Ag2AlF5 (space group Immm); r2SCAN+D3(BJ)+SOC (remark: doubtful: it includes the strain energy of another functional's geometry); formation energy -2.52 eV/atom